First-principles data

With r²SCAN+rVV10//rev-vdW-DF2, we obtain for the reaction AlBr2I* → AlBrI* + Br* on Al-terminated Al3Ta(110) (remark: the same calculation in rev-vdW-DF2 missed its lab check) an activation energy from the adsorbed reactant of 0.45 eV and a transition-state energy relative to the gas-phase reactant of -2.18 eV.
With r²SCAN+rVV10, we obtain for single Ru atom on free-standing monolayer 1H-MoS2 with a V_MoS3 vacancy complex (one Mo and three neighbouring S, cut from the upper face) (remark: not checked against measurements; assumes that the spin changes freely; leaving the opening costs more) a ΔE‡ for downward passage through the sheet, relative to the landing site on the upper face of 0.86 eV and a through-sheet diffusion barrier from below, starting at the landing site of 0.01 eV.
With DFT-r2SCAN, we obtain for an O atom (neighbours Ga at 1.80 Å (which has 4 O), Zn at 1.86 Å (4 O), Zn at 1.94 Å (4 O); 2.52 Å from the defect) at an O vacancy (charge +2; the missing O was bonded to 1 In, 1 Ga and 1 Zn; nearest metals In at 1.7 Å, Zn at 2.1 Å, Zn at 3.0 Å, Ga at 3.1 Å and Ga at 3.4 Å) in amorphous InGaZnO4 (remark: such values missed their lab check; a learned potential made the glass; includes a lasting rearrangement of the glass) a nuclear quadrupole coupling constant C_Q of ¹⁷O of 4.81 MHz and an EFG asymmetry parameter η of 0.16.
Calculations on the gas-phase ion-pair formation e⁻ + TaCl3(NEtMe) → TaCl3⁻ + NEtMe⁺ (rearranged) + e⁻ with PBE0-D3(BJ)//ωB97X-D3(BJ) (remark: not checked against measurements; a ground state's spin is unsure) yield a thermochemical onset at 0 K of 7.69 eV.
With vdW-DF2, we obtain for trimethyl(pyrrolidino)silane adsorbed on Ru(0001), with a full layer of H in fcc hollows (coverage 0.99 per nm², intact) (remark: not checked against measurements) an energy of adsorption, negative when adsorption is favorable of -0.65 eV.
Calculations on a coherent rutile TiO2/ZrO2 multilayer with periodic (100) stacking (3/1 cation-layer stacking, stress-free, P2 symmetry, ideal rutile axes) with r²SCAN+rVV10 (remark: not checked against measurements; undoped rutile TiO2 comes out much too soft) yield a mean polar displacement Δ_Ti along a of 0.000 Å, an average polar displacement of Ti along b of 0.000 Å and an avg. Ti polar shift ∥ c of 0.127 Å.
With PBEsol on r²SCAN+rVV10 geometries, we obtain for a free-standing (100) film of 6 cation layers cut from non-polar orthorhombic (Pbcn) HfO2 (indexed on a 4.9 × 5.7 × 5.2 Å cell, with 2 H2O taken up on each face per 30 Å² cell) (remark: not checked against measurements) a formation energy relative to monoclinic P21/c bulk and gas-phase H2O at 0 K of 95.3 meV per cation and a ΔE_bulk of the parent phase relative to the m-phase (P21/c) of 133.1 meV per cation.
With HSE06 on r²SCAN geometries, we obtain for an In atom (bonded to 6 O; 2.38 Å from the defect) at interstitial H (charge -1; as a hydroxyl; nearest metals Ga at 2.3 Å, In at 2.4 Å, Zn at 2.7 Å, In at 2.7 Å and Zn at 2.8 Å) in amorphous In-Ga-Zn oxide (In:Ga:Zn = 2:1:2) (remark: such values missed their lab check, which had only other elements; a learned potential made the glass; it may ionize in a larger cell; metals trap two of the electrons, and in HSE06 such forms are almost never as stable as charge +1) a ¹¹⁵In NQCC (C_Q) of 246 MHz.
Calculations on (1-ethyl-1,4-cyclohexadiene)(ethylbenzene)ruthenium adsorbed on a full inhibitor layer of (dimethylamino)trimethylsilane (bound by SiMe3(NMe2) + H* → SiC3H9* + C2H7N; 2.8 per nm²), less one molecule per cell, on a-SiO2 (4.1 OH/nm²) (surface cell area 1.45 nm², p = 10 Pa) with transition-state theory on HSE06-D3(BJ)//r²SCAN+rVV10 (remark: not checked against measurements; one patch of a glass that a learned potential made; the slab has a lower form; with estimated vibrations) yield a lg θ_eq for molecular adsorption at 250 °C, with no reactions considered of -7.0.
With r²SCAN + Landauer transport, we obtain for Cl substituting for Si at the (101) twin boundary in MnP-type NiSi (0.99 solute atoms per nm²) (remark: this method missed its lab check on pure metals' clean boundaries; a lower structure may exist; may not be converged) an additional specific resistance due to the solute of 0.43 fΩ m², an areal resistance of 2.11 fΩ m², a mean reflection coefficient for electrons of 56.8 % and a Landauer conductance per unit area of 0.2694 ×10¹⁵ S/m².
With DFT-HSE06, we obtain for O vacancy in amorphous In–Ga–O with a cation ratio In:Ga of 1:5 (mean over samples, E_F = E_c, versus ½O2) (remark: a learned potential made the glass; not checked against measurements) a formation energy E^f[X^q] of the lowest-energy site, q = +2 of 2.84 eV and a formation energy E^f[X^q] of the lowest-energy site, q = 0 of 2.70 eV.
With transition-state theory on rev-vdW-DF2//r²SCAN+rVV10, we obtain for the reaction H* + H* → H2(g) (recombinative desorption) at neighbouring atoms of two dimers in one row (Ge-H and Ge-H) on H-covered Ge(001) with 2×1 reconstruction, in which the first atom is dimerized with one B atom (no H on B, 2.56 nm² surface cell) (remark: r2SCAN+rVV10 missed its lab check on barriers) a log10(k/s⁻¹) at 300 °C of 2.5, a log10(k/s⁻¹) at 400 °C of 4.1 and a log10(k/s⁻¹) at 500 °C of 5.3.